Computed values

crystal	space group	case	method	remark	surface energy per unit area [J/m^2]
SrHfP2	R-3m	(10-14) surface	r²SCAN	-	0.63
ordered Hf0.25Ti0.75	P6_3/mmc, No. 194	(0001) surface plane	r2SCAN+rVV10	-	2.33
BaGa3LaO7	Cmm2, No. 35	(010) surface plane	r²SCAN	-	1.27
Sc2NH	P3m1	(10-11) surface	PBEsol	-	1.18
Cu3Mg2Pd	R-3m, No. 166	(02-21) surface plane	r²SCAN	-	1.40
Hf5N4	I4/m	(130) surface	r²SCAN	-	1.76
BLi2Pt3	P4_332, No. 212	(110) surface plane	r²SCAN	-	1.28
BeS2Zn	R3m, No. 160	(01-18) surface plane	r²SCAN	-	0.55
O8P3Rb	Pc, No. 7	(110) surface plane	r²SCAN	perhaps lowered by a distortion	0.45
Ba2NbO4	I4/mmm	(001) surface	r²SCAN	-	0.49
Ge4Ni6Sc	R-3m, No. 166	(11-20) surface plane	r²SCAN	-	1.36
Pt3Ta	P2_1/m, No. 11	(001) surface plane	r²SCAN	-	2.02
Bi2Ti4O11	C2/m	(100) surface	r²SCAN	-	0.85
Pd4Sb4Sr3	Immm, No. 71	(101) surface plane	r²SCAN	-	0.76
Ga8Rh4Zr3	Fm-3m, No. 225	(110) surface plane	r²SCAN	-	1.47
orthorhombic ruthenium diboride	-	(001) surface plane	PBEsol	-	3.17